Calculated properties

rVV10 predicts that Sb substituting for Te (9-fold site) in WSnS2Te2 (Cm) (1 in 12) has a N(E) within ~0.4 eV of EF of 0.453 states/eV per atom.
r²SCAN gives Fe-site Rh (RhFe) in L12 FePd₃ (Pm-3m, #221) (1 out of 8) a N(E) within ~0.4 eV of EF of 0.779 states/eV per atom, a near-EF spin polarization of -47.73 % and a highest spin moment of any atom of 3.588 μB.
HISS predicts that Mn substituting for Al (next to 9 Al and 3 Mo) in MoAl5 (C2/c) (1 in 30) has a N(E) within ~0.4 eV of EF of 0.177 states/eV per atom, a near-EF spin polarization of -13.17 %, a net μ_spin per cell of 4.533 μB and a highest spin moment of any atom of 4.181 μB.
GGA-PBEsol gives monoclinic ordered Sc₄Al₀.₅In₀.₅SeS₂ (C2/m, #12) a N(E) within ~0.4 eV of EF of 0.491 states/eV per atom, a Voigt–Reuss–Hill shear modulus of 45.20 GPa, a VRH-averaged elastic modulus E of 116.0 GPa, an energy relative to the composition-weighted average of Sc₄InSeS₂ and Sc₄AlSeS₂ in their P2/m forms of 2.069 meV atom⁻¹, a Poisson's ratio (Hill) of 0.283 and a polycrystalline longitudinal sound velocity of 5.893 km s⁻¹.
r2SCAN+rVV10 predicts that neutral antisite Co on the Rh sublattice (CoRh) in tetragonal CaRhCoP₂ (I-4m2, #119) (25 atoms per supercell) has a N(E) within ~0.4 eV of EF of 0.426 states/eV per atom, a near-EF spin polarization of 19.37 %, a net μ_spin per cell of 6.59 μB and a highest spin moment of any atom of 1.113 μB.
HISS predicts that a neutral P vacancy defect (VP) in monoclinic La₆RhP₂S₃ (C2/m, #12) (36 atoms per supercell) has a N(E) within ~0.4 eV of EF of 0.438 states/eV per atom.
r2SCAN+rVV10 predicts that a neutral Se vacancy defect (VSe) in rhombohedral Y₈As₄PSe₃ (R-3m, #166) (32 atoms per supercell) has a N(E) within ~0.4 eV of EF of 0.302 states/eV per atom.
r²SCAN gives Zn-site Cd (CdZn) in tetragonal Mg₅AgZn₂ (I4/mcm, #140) (25% Cd doping) a N(E) within ~0.4 eV of EF of 0.304 states/eV per atom.
GGA-PBEsol gives tetragonal AuCu₂In (I-4m2, #119) a N(E) within ~0.4 eV of EF of 0.292 states/eV per atom.
r2SCAN+SOC gives a neutral La vacancy defect (VLa) in tetragonal LaRh₂B₂N (I4/mmm, #139) (30 atoms per supercell) a N(E) within ~0.4 eV of EF of 0.203 states/eV per atom.
r²SCAN predicts that N-site O (ON) (site 1 of 2) in hexagonal Hf₄SiN₃ (P6₃/mmc, #194) (1 out of 18) (remark: doubtful: the k-mesh, or the interpolation on it, may be too coarse) has a N(E) within ~0.4 eV of EF of 0.359 states/eV per atom.
r2SCAN+SOC gives neutral antisite In on the Ga sublattice (InGa) in tetragonal MgIn₄Ga₄ (I4/mmm, #139) (27 atoms per supercell) a N(E) within ~0.4 eV of EF of 0.386 states/eV per atom.
rev-vdW-DF2 gives monoclinic ordered TaSe₁.₇₅S₀.₂₅ (Pm, #6) (remark: doubtful: the cells may differ in a second way, such as a distortion that only some of them made, so their differences needn't come from the stated change) a N(E) within ~0.4 eV of EF of 0.553 states/eV per atom and an energy relative to the composition-weighted average of TaSe₂ and TaS₂ in their R3m forms of 2.263 meV atom⁻¹.
r²SCAN predicts that a neutral B interstitial (Bᵢ) in tetragonal Nb₂VPd₉ (P4/mmm, #123) (24 atoms per supercell) (remark: doubtful) has a N(E) within ~0.4 eV of EF of 0.847 states/eV per atom, a near-EF spin polarization of 27.41 % and a highest spin moment of any atom of 2.049 μB.
r²SCAN gives Cu-site Zn (Zn(Cu)) in tetragonal V₂PdCu (P4/mmm, #123) (1 out of 8) a N(E) within ~0.4 eV of EF of 0.961 states/eV per atom.
GGA-PBEsol gives Ga-site Sn (SnGa) in orthorhombic Ba₅InGa₂ (Fmmm, #69) (1 out of 8) a N(E) within ~0.4 eV of EF of 1.156 states/eV per atom.
r2SCAN+rVV10 gives Mg-site Ag (AgMg) in hexagonal MgCu₂ (P6₃/mmc, #194) (1 out of 12) a N(E) within ~0.4 eV of EF of 0.357 states/eV per atom.
HSE03 gives W-site Mn (Mn(W)) (next to 6 Si, 2 Ti and 4 W) in orthorhombic W₂Ti₃V₃Si₈ (Pmm2, #25) (1 out of 4) (remark: doubtful: it relaxed to a cell whose proportions differ from the given one's by over 8%) a N(E) within ~0.4 eV of EF of 0.451 states/eV per atom.
OFR2 predicts that orthorhombic ordered Al₀.₅Ga₀.₅ (Amm2, #38) has a N(E) within ~0.4 eV of EF of 0.368 states/eV per atom.
MS1 gives Y-site La (LaY) (next to 6 Se) in cubic ordered YSe₀.₇₅S₀.₂₅ (Pm-3m, #221) (1 out of 16) (remark: doubtful: the average over energy may be far from the value at the Fermi level itself, and can even change the other way) a N(E) within ~0.4 eV of EF of 0.491 states/eV per atom.
r2SCAN-L gives Ta-site Sb (SbTa) in tetragonal Ta₄N₅ (I4/m, #87) (25% Sb doping) a N(E) within ~0.4 eV of EF of 0.249 states/eV per atom.
GGA-PBEsol gives monoclinic SbTe₅ (P2/m, #10) a N(E) within ~0.4 eV of EF of 0.477 states/eV per atom.
r2SCAN+SOC predicts that neutral antisite Sb on the Si sublattice (SbSi) in triclinic Y₆Si₂SbTe₃ (P-1, #2) (36 atoms per supercell) has a N(E) within ~0.4 eV of EF of 0.265 states/eV per atom.
r2SCAN+rVV10 predicts that Nb-site Cr (CrNb) in tetragonal NbW₇ (P4/mmm, #123) (1 out of 4) has a N(E) within ~0.4 eV of EF of 0.396 states/eV per atom.